* Sr3V2AsO7 (Cm), close pair: GGA-PBEsol (remark: doubtful: the reference from which the result counts may be unsound) interaction energy of the pair (negative for attraction) -2.378 eV
* Sc2IrCo (Fm-3m), neutral Sc vacancy, 32-atom cell: HISS density of states within about 0.4 eV of the Fermi level 0.379 states/eV per atom, spin polarisation near the Fermi level -37.28 %, largest spin moment on one atom 1.675 μB